First-principles data

## orthorhombic cesium lead bromide (space group Pnma)
r²SCAN+rVV10 results
single-crystal elastic constant C44: 6.4 GPa
single-crystal elastic constant C55: 13.2 GPa
single-crystal elastic constant C66: 7.6 GPa

## La2YScO6 (space group P21/c)
DFT (r2SCAN) results
single-crystal elastic constant C46: 5.4 GPa

## monoclinic INd3S8Si2 (space group C2/c)
DFT (r2SCAN) results
single-crystal elastic constant C46: -2.2 GPa

## hexagonal PtScSn (space group P-62c)
DFT (r2SCAN) results
single-crystal elastic constant C11: 225 GPa
single-crystal elastic constant C12: 96.5 GPa
single-crystal elastic constant C13: 99.4 GPa
single-crystal elastic constant C33: 153 GPa
single-crystal elastic constant C44: 73.9 GPa